Computed values

KMn2O4 (C2/m) | r²SCAN+U | max. atomic moment 3.35 μB | Js 0.86 T